DFT results

DFT (PBEsol) gives CrN₆Zr₅ [#47] a magnetic moment per atom of 0.21 Bohr magnetons per atom.